GaFeMn(001) slab (space group Pnma, No. 62) | r2SCAN meta-GGA | work function: 4.17 eV
Sn₃GaZr₅(101̄0) slab (space group P6₃/mcm, No. 193) | r2SCAN meta-GGA | work function: 4.34 eV
V₂Ti₃Ge₃(101̄0) slab (space group P6₃/mcm, No. 193) | DFT (PBEsol) | work function: 4.84 eV
Ga₆IrBa(112) slab (space group P4/mmm, No. 123) | r2SCAN meta-GGA | work function: 3.91 eV
TaBa₂O₄(001) slab (space group I4/mmm, No. 139) | r2SCAN meta-GGA | work function: 2.63 eV
PbAu₂Ca₂(201) slab (space group P4/mbm, No. 127) | r2SCAN meta-GGA | work function: 3.10 eV
Al₂Au₂Nd(112) slab (space group P4/nmm, No. 129) | r2SCAN meta-GGA | work function: 3.99 eV
L21 MnFe₂Si(110) slab | r2SCAN meta-GGA | work function: 4.71 eV
Pd₂PrAs₂(103) slab (space group I4/mmm, No. 139) | DFT (PBEsol) | work function: 4.04 eV
Cu₄Y₃Si₄(011) slab (space group Immm, No. 71) | r2SCAN meta-GGA | work function: 3.66 eV
CoYSi₂(101) slab (space group Cmcm, No. 63), no spin | r2SCAN meta-GGA | work function: 4.30 eV
Lu₅Ge₃(0001) slab (space group P6₃/mcm, No. 193) | r2SCAN meta-GGA | work function: 2.58 eV
FeCu₃S₄(001) slab (space group I4̄2m, No. 121) | r2SCAN meta-GGA | work function: 6.11 eV
Nb₂Zr₂C₃(311̄) slab (space group C2/m, No. 12) | r2SCAN meta-GGA | work function: 3.77 eV
InAuCa(112) slab (space group Pnma, No. 62) | r2SCAN meta-GGA | work function: 3.64 eV
Mo₅Ti(201) slab (space group C2/m, No. 12) | r2SCAN meta-GGA | work function: 3.72 eV